We ran CCSD(T)//ωB97X-D3(BJ) on the gas-phase dissociative ionization e⁻ + Si(O)Me → SiMe⁺ + O + 2 e⁻ (remark: not checked against measurements) and found that its thermochemical threshold energy at 0 K is 13.08 eV.

When the reaction Hf(NMe2)4 → HfC8H24N4(H)* (in which the surface's O-H bond parts, with what it took from the surface in brackets; Hf(NMe2)4 = tetrakis(dimethylamido)hafnium) at a full inhibitor layer of methoxytrimethylsilane (bound by SiMe3(OMe) + H* → SiC3H9* + CH4O; 2.5 per nm²), less one molecule per cell, on a-HfO2 with an OH site density of 6.7 sites/nm² (1.19 nm² periodic slab, gas held at 10 Pa) is calculated with transition-state theory on optB88-vdW//r2SCAN+rVV10 (remark: not checked against measurements; from a constrained structure, not a true saddle; one patch of a glass that a learned potential made; the product can fall back, so it assumes a further step that takes 1 s; with estimated vibrations), the log10 of the net rate per site in s⁻¹, ignoring competing reactions (150 °C) is -3.2, the log10 of the net rate per site in s⁻¹, ignoring competing reactions (250 °C) is -6.6 and the log10 of the net rate per site in s⁻¹, ignoring competing reactions (350 °C) is -8.8.

When the gas-phase dissociative electron attachment e⁻ + BMe(NEtMe) → B(NEtMe) + CH3⁻ is calculated with B2GP-PLYP-D3(BJ)//ωB97X-D3(BJ) (remark: not checked against measurements), the thermochemical threshold energy at 0 K is 2.97 eV.

We ran HSE06-D3(BJ)//r2SCAN+rVV10 with a CCSD(T) cluster correction on the reaction F* + H* → HF(g) (recombinative desorption) at two bonded surface atoms (Si-F and Ge-H) on otherwise hydrogen-terminated Si(110) surface (cell area 1.25 nm²) (remark: r2SCAN+rVV10 missed its lab check on barriers) and found that its activation barrier is 3.01 eV, its reverse barrier (from the adsorbed products) is 0.33 eV and its overall barrier (largest rise from any state to a later one, desorption included) is 3.01 eV.

When interstitial F at the metastable form of the coincidence interface of C54 TiSi2(001) with N-terminated wurtzite AlN(000-1) (a single solute atom per 0.79 nm², 4:9 in-plane cell ratio, misoriented by 0.1°, AlN strained 2.5%/1.9%, shortest axis taken as a and longest as c) is calculated with GGA-PBEsol (remark: not checked against measurements; an idealized interface, with no sites tried inside the AlN; the clean interface may be only metastable), the segregation energy from an interstitial site in bulk TiSi2 (negative if bound) (most stable site) is -3.81 eV.

We ran rev-vdW-DF2 on the fcc Cu(111) / one sheet of graphene / fcc Cu(111) junction (listed from the bottom up, strained by up to 1.3%, close-packed rows parallel, the two leads aligned, taking the sheet's zigzag rows) (remark: the same calculation in r2SCAN missed its lab check; an idealized interface) and found that its work of adhesion (between the graphene and the upper Cu) is 0.40 J/m².

When Rh2Lu Laves phase (r2SCAN-optimized geometry) is calculated with PBEsol + Boltzmann transport with a constant mean free path (remark: not checked against measurements), the transverse orbital magnetoresistance Δρ/ρ (averaged over three axes, with field times mean free path at 100 T nm) is 2.8 %, the transverse orbital magnetoresistance Δρ/ρ (averaged over three axes, with field times mean free path at 1000 T nm) is 64 %, the longitudinal orbital magnetoresistance Δρ/ρ (averaged over three axes, with field times mean free path at 100 T nm) is 0.85 % and the longitudinal orbital magnetoresistance Δρ/ρ (averaged over three axes, with field times mean free path at 1000 T nm) is 13 %.

We ran LAK on r2SCAN geometries on an O atom (bonded to 2 In, 1 Ga and 1 Zn; 3.38 Å from the defect) at interstitial H (charge -1; as H on metal; nearest metals Ga at 1.6 Å, In at 2.7 Å, Zn at 2.8 Å, In at 3.1 Å and Ga at 3.5 Å) in a-InGaZnO (In:Ga:Zn = 2:2:1) (remark: such values missed their lab check; a learned potential made the glass; usually not the lowest form at this charge; includes a lasting rearrangement of the glass) and found that its quadrupole coupling C_Q of ¹⁷O is -2.43 MHz.

We ran harmonic transition-state theory on RPBE//rev-vdW-DF2 on the carbon-depositing step CHC* → CH* + C* on mixed nickel/silicon-terminated NiSi(111) (remark: the surface itself rearranges; the saddle has no imaginary mode on a rigid slab; the barrier may be too low, as DFT didn't follow the whole path) and found that its log10 of the backward rate constant in s⁻¹ (300 °C, per site at unit coverages) is -1.4.

We ran scalar-relativistic r2SCAN on an isolated pair of neutral V and Zr atoms (lowest electronic state found, spin-unrestricted) and found that its expectation value of S² (2 Å apart) is 4.05.

When migration of atomic hydrogen out toward the Al-terminated (001) face of θ-phase CuAl2 (H_sub → H_ads between lowest-energy sites, starting depth ≤ 2.15 Å, weakest-bound of 7 adatoms per cell (9.6 nm⁻²), the rest coadsorbed) is calculated with BEEF-vdW on rescaled rev-vdW-DF2 geometries (remark: not checked against measurements; the saddle leads to a state with another adatom moved), the overall barrier (without zero-point energy) is 0.37 eV.

We ran r2SCAN-D4//ωB97X-D3(BJ) on the gas-phase dissociative ionization e⁻ + Hf(CH2Ph)Cl3 → HfCl3 + CH2Ph⁺ + 2 e⁻ (remark: not checked against measurements) and found that its thermochemical threshold energy at 0 K is 10.15 eV.

We ran LAK on r2SCAN geometries on an O atom (bonded to 2 In and 1 Ga; 2.79 Å from the defect) at an O vacancy holding two H (charge +2; as one H on metal and a hydroxyl; the missing O was bonded to 2 Ga and 2 Zn; nearest metals Ga at 1.8 Å, Ga at 1.9 Å, Zn at 2.6 Å, Zn at 3.4 Å and Zn at 3.6 Å) in a-InGaZnO4 at a low density of 5.24 g/cm³ (remark: such values missed their lab check; a learned potential made the glass; includes a lasting rearrangement of the glass) and found that its quadrupole coupling C_Q of ¹⁷O is 4.49 MHz.

We ran ωB97M-V//r2SCAN+rVV10 on the reaction SiH4(g) + H* → SiH3* + H2(g) (exchange with a surface group; the molecule's Si atom gives one of its own H atoms to the leaving group, and takes the surface's) at a surface Ga atom on H-covered GaN(0001) surface (three out of four top-layer atoms carry H, 1.05 nm² simulation cell) (remark: not checked against measurements; the saddle covers only part of the step) and found that its activation barrier (from the adsorbed state) is 1.40 eV, its transition-state energy (relative to the separated reactants) is 0.76 eV and its reverse barrier (from the adsorbed products) is 1.18 eV.

We ran r²SCAN on the W–vacancy complex (W_Hf–V_Zr) in ordered Hf0.5Zr0.5O2 (Pc) (ordered phase of the alloy, minimum-energy defect configuration at each q) (remark: not checked against measurements) and found that its relaxation volume (charge -4, Fermi level at the valence band top) is 7.8 Å³ and its relaxation volume (charge -4, Fermi level at the conduction band bottom) is -0.6 Å³.

We ran rev-vdW-DF2 on the bond scission of adsorbed CHCC that gives CH* and C2* on the Si-terminated (111) surface of CoSi2 (remark: this method missed its lab check) and found that its activation barrier from the adsorbed reactant is 1.37 eV.

We ran r2SCAN+rVV10//rev-vdW-DF2 on the surface reaction AlH(CH3)2F* → AlH(CH3)2* + F* on the Al-terminated γ-TiAl(110) surface (remark: this method puts whole depositions too far uphill; the slab's lower magnetic state isn't used) and found that its reaction energy (each species adsorbed separately) is 0.23 eV.

When dissolved Zn in Ti5Si3 (pentatitanium trisilicide) (P6_3/mcm) (rich conditions defined by equilibrium with the elemental solids or by vacancy formation energies falling to zero, other intermetallic or compound phases disregarded) is calculated with r²SCAN (remark: this method missed its lab check), the equilibrium activation energy of diffusion by Ti vacancies, from its most stable site (Ti-rich) is 7.39 eV and the equilibrium activation energy of diffusion by Ti vacancies, from its most stable site (Si-rich) is 3.92 eV.

When a Zn atom (bonded to 3 O at 1.82 to 1.94 Å) in a-InGaZnO (In:Ga:Zn = 4:1:1) (pristine structure from quench run 2) is calculated with r²SCAN (remark: such values missed their lab check; a learned potential made the glass), the quadrupole coupling C_Q of ⁶⁷Zn is 56.8 MHz and the field-gradient asymmetry η is 0.49.

We ran HSE06-D3(BJ)//r2SCAN+rVV10 on the reaction N-H* + SiCl4 → N-SiCl3* + HCl on NH2/NH-terminated amorphous Si3N4 (4.3 NH2/nm², 4.3 NH/nm²) (surface cell area 1.16 nm²) (remark: r2SCAN+rVV10 missed its lab check on barriers; its edge-sharing tetrahedra may be unusually reactive; one patch of a glass that a learned potential made; the slab has a lower form) and found that its transition-state energy (relative to the separated reactants) is -0.58 eV.

We ran PBEsol on HSE06 geometries on a Cu dopant on a Si site (Cu_Si) in sinoite (disilicon dinitride oxide) (charge +1, spin 2, about C1 symmetry, nucleus: Cu with 1 O at 1.78 Å and 3 N at 1.85 to 1.97 Å, part of the defect and with the most spin) (remark: transition-metal guests' couplings missed their lab check; much of the isotropic part may be the PAW potential's error; the orbital term is left out, and may be large) and found that its isotropic ⁶³Cu hyperfine coupling a is -96.5 MHz.

We ran detailed balance with unit sticking on rev-vdW-DF2 on Al(CH3)3 adsorbed on Al-terminated Al3Ta(110) (remark: this method missed its lab check on binding energies; some starts fell apart, so it may be short-lived) and found that its log10 of the desorption rate constant in s⁻¹ (200 °C) is 6.5, its log10 of the desorption rate constant in s⁻¹ (300 °C) is 8.5 and its log10 of the desorption rate constant in s⁻¹ (400 °C) is 9.9.

We ran HSE on an O vacancy with added F near the interface of amorphous SiO2 on amorphous InGaZnO4 (model 2) (0.5 Å into the amorphous SiO2 from interface 2) (remark: one site in one model; shallow levels aren't counted; includes a wider rearrangement of the stack) and found that its stable charge across the gap of amorphous InGaZnO4 is 1 e.

When gaseous AlH3(CO) (name: carbonyltrihydridoaluminium) is calculated with binary-encounter-Bethe (BEB) theory on Hartree-Fock orbitals with an ωB97M-V threshold (remark: not checked against measurements), the total electron-impact ionization cross section at 100 eV is 6.66 Å², the total electron-impact ionization cross section at 200 eV is 5.13 Å², the total electron-impact ionization cross section at 500 eV is 2.97 Å² and the total electron-impact ionization cross section at 1000 eV is 1.79 Å².